Calculated properties

Formula	Symmetry	Theory	Result
CrLaSe3	Pnma	r2SCAN	density ρ 6.02 g/cm^3; E_compound − E_competing phases 41 meV per atom; cohesive energy Ec 4.56 eV per atom
FeMn3Se5	P1	r2SCAN	net spin moment 1.0 μ_B/atom